When gaseous ZrCl3(dmae)⁻ (doublet, anion of: trichloro(2-dimethylaminoethoxo)zirconium) is calculated with ωB97X-D3(BJ), the smallest zirconium–chlorine internuclear separation (central atom to ligand) is 2.466 angstrom, the longest center-to-ligand Zr–Cl distance is 2.503 angstrom, the Zr–O distance is 2.009 angstrom, the Zr–N distance is 2.514 angstrom, the smallest ∠(Cl–Zr–Cl) is 96 deg and the largest ∠Cl–Zr–Cl is 120 deg.